When a single MoSe2 layer (BcB) between a lower WSe2 layer (AbA) and an upper WSe2 layer (CbC) (bottom-up stacking notation, uppercase anions, strained into a commensurate 1×1 cell) is calculated with r2SCAN+rVV10 (remark: not checked against measurements), the a-axis lattice constant is 3.303 Å, the equi-biaxial in-plane strain ε_∥ in WSe2 is -0.01 %, the equi-biaxial in-plane strain ε_∥ in MoSe2 is 0.02 %, the layer-layer binding energy per vdW interface is 21.95 meV/Å^2, the potential step (top vacuum minus bottom vacuum) is -48.8 mV and the perpendicular 2D polarization P_⊥ (positive from bottom to top) is -0.432 pC/m.

We ran ωB97M-V/SMD//B3LYP-D4 with no outer waters on [Cu(C5H5N)(H2O)4]2+ in water (square pyramidal, doublet, ligand bound by 1 ring N; ligand, in any protonation state: pyridine) and found that its HOMO level is -10.191 eV, its LUMO eigenvalue (state may have diffuse character) is -1.171 eV, its ΔE_solv (continuum model) is -834.1 kJ mol⁻¹ and its μ about the COM is 7.37 D.

We ran r²SCAN on a Zn atom (bonded to 4 O and 1 H; to 5 O without the defect; 1.92 Å from the defect) at interstitial H (charge -1; as H on metal; nearest metals In at 1.9 Å, Zn at 1.9 Å, Zn at 2.5 Å, In at 3.2 Å and In at 3.3 Å) in amorphous InGaZnO4 cooled from the melt at 3 K/ps (remark: such values missed their lab check; a learned potential made the glass; usually not the lowest form at this charge; includes a lasting rearrangement of the glass; the sign means little, as η is near 1) and found that its C_Q (e²qQ/h) of ⁶⁷Zn is 16.6 MHz and its asymmetry η_Q of the quadrupole coupling tensor is 0.96.

When a substrate-free ZrO2 film with a thickness of 5 cation layers, cut parallel to the (111) plane of the polar Pca21 crystal (polar axis ∥ c, biaxial strain ε = -1.5%, 1 × (OH⁻ on the +P face, H⁺ on the −P face) added per 44 Å² surface cell) is calculated with r2SCAN+rVV10 (remark: not checked against measurements), the cation interlayer relaxation Δd_1,2 vs. bulk (counted from the P+ surface) is 0.1 %, the cation interlayer relaxation Δd_2,3 vs. bulk (counted from the P+ surface) is -0.3 %, the cation interlayer relaxation Δd_3,4 vs. bulk (counted from the P+ surface) is 0.1 % and the cation interlayer relaxation Δd_4,5 vs. bulk (counted from the P+ surface) is -0.3 %.

When S substituting for Al at the coincidence interface of Al-terminated θ-CuAl2(001) with Ti(0001) (1 solute per 1.08 nm², 3:15 surface unit cell match, twist angle 15°, Ti strain 0.1% and -3.6%) is calculated with GGA-PBEsol (remark: not checked against measurements; an idealized interface, with no sites tried inside the Ti; the partner has distorted; a lower, rearranged form isn't counted; the interface was relaxed in a higher electronic state; the solute relaxes over 1 Å off that site), the energy change on moving the solute from a substitutional site in bulk CuAl2 to the most stable segregation site is -1.92 eV.

When ZrO2:(Ta,N) in the polar Pca2₁ phase, 3.12% cation-site Ta and 1.56% anion-site N (no applied stress, one SQS realization with cell contents Zr31TaO63N) is calculated with HSE (remark: not checked against measurements), the bulk modulus (Voigt–Reuss–Hill average) is 208 GPa and the shear modulus (Voigt–Reuss–Hill average) is 109 GPa.

We ran a collision-limit estimate on PBE0-D3(BJ) with Lindemann falloff on the gas-phase reaction SiBr3N(CH3)2 → SiBr2N(CH3)2 + Br (remark: not checked against measurements) and found that its log10 of an upper bound on the rate constant in s⁻¹ at 300 °C, in 100 Pa of N2 is -16.1.

When molybdenum diffusing interstitially in Ti2AlN [#194] is calculated with r²SCAN, the m_Mo, lowest-energy state is 0.0 μB, the relaxation volume Ω_rel of the lowest-energy state is 13.5 Å^3, the shortest Mo–Al interatomic distance in the most stable configuration is 2.58 Å and the shortest Mo–Ti interatomic distance in the most stable configuration is 2.78 Å.

We ran r2SCAN with semicore states on a Zn atom (bonded to 5 O at 2.04 to 2.23 Å) in amorphous In-Ga-Zn oxide (In:Ga:Zn = 5:1:3) (defect-free, quenched sample 2) (remark: such values missed their lab check; a learned potential made the glass; the sign means little, as η is near 1) and found that its C_Q (e²qQ/h) of ⁶⁷Zn is -13.3 MHz.

We ran transition-state theory on r2SCAN+rVV10 on the reaction SnCl4(g) + H* → SnCl3* + HCl(g) (exchange with a surface group; the two bonds swap partners) at a surface Si atom at a step's edge on hydrogen-passivated silicon (001) 2×1 surface having SB steps without rebonded edge atoms (slab model with a 4.73 nm² lateral cell) (remark: not checked against measurements) and found that its lg(k/s⁻¹), adsorbed state → TS, at 800 °C is 5.9 and its lg(k/s⁻¹), adsorbed state → TS, at 1000 °C is 7.1.

We ran HSE06 (partly with r2SCAN force constants) + T-matrix and Boltzmann transport on a calcium dopant on a gallium site in monoclinic Ga2O3 (direction-averaged, octahedral Ga position, defect charge -1, carrier scattering of phonons omitted) (remark: the same calculation in r2SCAN missed its lab check on dopants that give free carriers; the defect's scattering is probably a little low) and found that its κ_lat(300 K) at a defect concentration of 1×10¹⁷ cm⁻³ is 16.2 W m-1 K-1, its phonon heat conductivity for 1 × 10¹⁸ defects per cubic centimetre at room temperature is 16.2 W m-1 K-1, its lattice thermal conductivity at room temperature for a defect concentration of 1 × 10¹⁹ cm⁻³ is 16.1 W m-1 K-1, its lattice heat conductivity for 1 × 10²⁰ defects per cubic centimetre at room temperature is 14.8 W m-1 K-1 and its κ_lat(300 K) at a defect concentration of 1×10²¹ cm⁻³ is 9.96 W m-1 K-1.

When an ordered monolayer of the carboxylic acid C13H26O2 (R-COOH → RCOO* + ½ H2, R = dodecyl) on bare Co(0001) surface is calculated with rev-vdW-DF2 (remark: this kind of calculation missed its lab check), the packing density with the lowest energy per molecule among 3.81, 4.76 and 5.44 is 4.76 molecules/nm².

When the reaction cyclo[C(CC)CCH(O)CCHCH]* → cyclo[CCCH(O)CCHCH]* + C2* on Mo(111) is calculated with rev-vdW-DF2 (remark: not checked against measurements), the energy of reaction with all species adsorbed separately is 0.07 eV.

When InP (110) surface, bare before adsorption, with 5.4 × 10¹⁴ Cl atoms/cm² adsorbed (periodic surface cell, 1.47 nm² in area) is calculated with r2SCAN+rVV10 (remark: a rebuilt layer, which a real surface needn't reach; this method missed its lab check on level shifts), the vacuum-level shift ΔE_vac from the unmodified surface, with the slab-interior potential as reference is 1.50 eV.

We ran PBE0-D3(BJ) on gaseous CO2 and found that its distance between bonded C and O atoms is 1.16 Å.

We ran LDA on r2SCAN+rVV10 geometries on ferroelectric orthorhombic (Pca2_1) Hf0.5Zr0.5O2(111) sandwiched between short-circuited V-terminated VN(111) electrodes (6 cation layers, ordered alloy, rock-salt VN strained to match the film, abrupt interfaces, single domain, polarization referenced to cubic fluorite) (remark: the same calculation in r2SCAN+rVV10 missed its lab check; the electrode is strained by up to 6.9%; an electrode reconstructed; includes any change in the interface's bonding) and found that its change in electron Schottky barrier height on polarization reversal (P away from minus toward the electrode) is 0.10 eV.

We ran a collision-limit estimate on PBE0-D3(BJ) on the gas-phase reaction SiCl3(OAc) → SiCl3 + OAc (remark: not checked against measurements) and found that its maximum possible log10 k∞ at 200 °C, k∞ in s⁻¹ is -30.0, its maximum possible log10 k∞ at 300 °C, k∞ in s⁻¹ is -21.3 and its maximum possible log10 k∞ at 400 °C, k∞ in s⁻¹ is -15.2.

When the step along [1-10] on the (110) surface of RuAl [Pm-3m] (unreconstructed, one layer high, from the vicinal (3 3 -1) surface with terraces 8.9 Å wide, lowest-energy edge termination in PBEsol at midway chemical potentials, whose least coordinated atom is Al with 7 neighbours, with 0.5 more Al atoms per period than the crystal and its terraces would have) is calculated with LDA on rescaled PBEsol geometries (remark: the same calculation in r2SCAN+rVV10 missed its lab check; not converged with the slab's thickness or the k-mesh), the step formation energy per period at chemical potentials midway between the elemental limits is 119 meV, the ledge energy per unit length at the centre of the chemical potential window set by the pure elements is 28.4 meV/Å, the step energy per repeat unit under Ru-rich conditions (Δμ_Ru = 0 relative to elemental Ru) is 433 meV and the step energy per repeat unit under Al-rich conditions (Δμ_Al = 0 relative to elemental Al) is -195 meV.

We ran r2SCAN-D4//ωB97X-D3(BJ) on the reactant complex of the gas-phase protolysis Ir(acac)(cod) + HI → Ir(cod)I + Hacac (singlet; Hacac: acetylacetone (enol), acac: acetylacetonate, cod: 1,5-cyclooctadiene) (remark: not checked against measurements) and found that its H_rel (298 K, separated reactants as zero) is -69.8 kJ mol⁻¹.

When the ligand transfer O* + PCl3 → O-PCl2* + Cl*, which hands Cl to a top Hf atom (originally bonded to 6 O) on bare m-HfO2(-111) surface (periodic surface cell, 1.31 nm² in area) is calculated with RPBE//r2SCAN+rVV10 (remark: not checked against measurements), the energy of adsorption before the reaction step (negative if bound) is 0.33 eV.

When Lu-Ta co-doped Pbcn HfO2 (3.12 cat.% Lu, 3.12 cat.% Ta) (no applied stress, one SQS realization with cell contents Hf30LuTaO64) is calculated with r²SCAN (remark: not checked against measurements), the minimum pseudocubic lattice parameter is 4.907 Å, the intermediate-length cell edge in the pseudocubic setting is 5.224 Å and the longest pseudocubic lattice parameter is 5.742 Å.

When manganese-doped ZrO2, antipolar orthorhombic phase (Pbca), 6.25% of cation sites doped, 3.12% of oxygen sites vacant as compensation (no applied stress, one SQS realization with cell contents Zr30Mn2O62) is calculated with r²SCAN (remark: not checked against measurements), the minimum pseudocubic lattice parameter is 5.038 Å, the intermediate-length cell edge in the pseudocubic setting is 5.121 Å and the longest pseudocubic lattice parameter is 5.264 Å.

We ran r2SCAN+rVV10 on rescaled r2SCAN geometries on one H atom captured by the Al monovacancy in TiAl [#123] (hydrogen absorbed from gaseous H2 at a site bordered by 4 Ti, counting the cost of creating the vacancy by moving one Al to its elemental phase) (remark: not checked against measurements; run without spin, though r2SCAN would give the crystal moments) and found that its solution energy E_sol excluding zero-point energy is 2.29 eV and its E_sol incl. r2SCAN ZPE is 2.33 eV.

When 4-atom Ti cluster supported on α-cristobalite SiO2(101) with a single-silanol density of 4.9 nm⁻² (most stable three-dimensional or standing geometry) is calculated with r2SCAN+rVV10 (remark: may include a change of the surface itself), the smallest Ti-Ti separation within the cluster is 2.31 Å, the shortest interatomic distance to O in the surface is 2.01 Å, the q_B(cluster) is 1.54 e, the sum of the Hirshfeld spin moments of the cluster atoms is 4.0 μB and the metal–support adhesion energy of the whole cluster, with the free cluster held in its adsorbed shape (positive if bound) is 3.39 eV.

When the reaction N-H* + MoO2(acac)2 → N-MoO(OH)(acac)2* (MoO2(acac)2 = bis(acetylacetonato)dioxomolybdenum) on AlN(0001) with 3/4 ML NH2 and 1/4 ML NH3 on the top-layer Al atoms (1.00 nm² slab cell, gas phase at 10 Pa) is calculated with transition-state theory on ωB97M-V//r2SCAN+rVV10 (remark: r2SCAN+rVV10 missed its lab check on sticking probabilities; a higher saddle may lie on the way; crowded by its periodic images; other bonds change too; the polar slab has an unscreened field; the product can fall back, so it assumes a further step that takes 1 s; with estimated vibrations), the log₁₀ of the net reaction rate per surface site (s⁻¹) at 150 °C, side reactions ignored is -9.8, the log₁₀ of the net reaction rate per surface site (s⁻¹) at 250 °C, side reactions ignored is -11.0, the log₁₀ of the net reaction rate per surface site (s⁻¹) at 350 °C, side reactions ignored is -12.0 and the log₁₀ of the net reaction rate per surface site (s⁻¹) at 450 °C, side reactions ignored is -12.7.

We ran r2SCAN+rVV10 on a Mo adatom on Ir(110) (remark: this method missed its lab check on barriers; the program warned about an electronic state; the slab's magnetism may be an artefact) and found that its hopping barrier along the easiest diffusion direction is 0.799 eV, its activation energy for adatom hopping in the second easiest direction is 1.661 eV and its exchange-mechanism migration barrier of the adatom at the surface is 0.890 eV.

When the germanium self-interstitial in zinc-blende SiGe (an ordered alloy, charge +1, spin 1/2, about Cs symmetry, nucleus: Si with 4 Ge at 2.40 to 2.51 Å and 1 Si at 2.44 Å, 2.44 Å from the atom with the most spin, mean of 2 alike) is calculated with PBEsol on HSE06 geometries (remark: this charge is never the stable one), the net unpaired spin inside the atomic Voronoi polyhedron is 0.033 electrons.

When a pair made of a phosphorus dopant on a silicon site and a vacancy on the nitrogen sublattice in β-Si3N4 (charge +1, spin 1/2, on the N site with 3 Si at a mean 1.74 Å, about C1 symmetry, nucleus: Si with 4 N at 1.72 to 1.75 Å, 2.91 Å from the atom with the most spin) is calculated with DD-PBE0 on HSE06 geometries (remark: this charge is never the stable one; the isotropic part lacks core polarization), the ²⁹Si isotropic hf coupling (A_xx + A_yy + A_zz)/3 is -22.3 MHz and the ²⁹Si anisotropic HFCC A_aniso (A∥ = A_iso + 2A_aniso) is -2.00 MHz.

When the initial uptake of methoxo(methyl)bis(methylcyclopentadienyl)hafnium after the inhibitor butanal (100 Pa; a full layer wherever it stays) on bare W(110) surface relative to amorphous SiO2 with 4.1 OH nm⁻² (under 10 Pa of precursor) is calculated with transition-state theory on optB88-vdW//r2SCAN+rVV10 (no better than guessing on published processes) (remark: r2SCAN+rVV10 missed its lab check on sticking probabilities; first steps on ideal surfaces, not a film's selectivity; one patch of a glass that a learned potential made; the reference surface relaxed to a lower form; the slab has a lower form; this approach missed its lab check on selectivity; uptake on W(110) may be too high), the lg of the substrate-to-substrate uptake rate ratio, W(110) divided by SiO2, T = 150 °C is -19.0, the lg of the substrate-to-substrate uptake rate ratio, W(110) divided by SiO2, T = 250 °C is -17.0 and the lg of the substrate-to-substrate uptake rate ratio, W(110) divided by SiO2, T = 350 °C is -15.4.

We ran r2SCAN + Boltzmann transport on P21/m AuAl(010) with a flat, clean surface (160 Å² surface cell, cell with β = 92°) (remark: this method missed its lab check on pure metals) and found that its diffuse scattering fraction 1 - p (0 for specular scattering) is 0.233, its current-direction-averaged slope of film resistivity versus inverse thickness per surface, thick-film limit is 4.77 μΩ cm nm, its thickness-normalized surface resistivity contribution, Δρ·t per surface, thick film, [100] current direction is 6.91 μΩ cm nm, its added resistivity times thickness per surface of a thick film (current perpendicular to [100]) is 2.61 μΩ cm nm, its diffuse scattering fraction 1 - p before relaxation (0 for specular scattering) is 0.227 and its resistivity increase due to surface scattering times film thickness, per surface, for thick films with specularity set to zero is 20.48 μΩ cm nm.

When the gas-phase reaction cyclo[C(CH2CH3)CH2CH2CH2CH2CH] → cyclo[C(CH2)CH2CH2CH2CH2CH] + CH3 is calculated with r2SCAN-D4//PBE0-D3(BJ), the ΔH_rxn at 298 K is 275.0 kJ mol⁻¹.

When the fifth transition state in the aqueous cleavage of the Si-O bond of SiF3-OPO(OH)2 (a cluster model of phosphosilicate glass) by HF2⁻ (3 further explicit waters, etchant at 1 mol/L, associative path; at this point: Si-F forms and H transfer) is calculated with B3LYP-D4/C-PCM, the distance between the central Si and the leaving O is 1.701 Å, the unsigned wavenumber of the imaginary mode is 52 cm-1, the Si···F distance for the bond being formed is 2.993 Å and the forming bond–leaving group bond angle is 75 deg.